DFT results

the gas-phase dissociation CrO2H(OiPr)⁺ (rearranged) → Cr(O)H(OiPr)⁺ + O by ωB97M-V//ωB97X-D3(BJ) (remark: not checked against measurements; the double hybrid and the other functionals disagree) => dissociation energy at 0 K 5.99 eV
CH<sub>2</sub>FCHF<sub>2</sub>⁺ → CHF<sub>2</sub>⁺ + CH<sub>2</sub>F (gas phase), parent molecule: 1,1,2-trifluoroethane by ωB97M-V//ωB97X-D3(BJ) (remark: not checked against measurements) => dissociation energy at 0 K 1.24 eV